Computed values

crystal, case, method, remark, ΔE_B(Ga 2p) with respect to the pristine-film Ga average [eV]
amorphous-phase InGaZnO4, "Ga atom (neighbours O at 1.84, 1.84, 1.86 and 1.88 Å; nearest metal Ga at 2.98 Å; 2.39 Å from the defect) at interstitial H (charge +1; as a hydroxyl; nearest metals Ga at 2.4 Å, Zn at 2.5 Å, Zn at 2.7 Å, Zn at 2.8 Å and Ga at 2.9 Å)", r²SCAN ΔSCF, "not checked against measurements; a learned potential made the glass; includes a lasting rearrangement of the glass; without the cell's charged background, about 0.2 eV higher per unit of positive charge", 0.34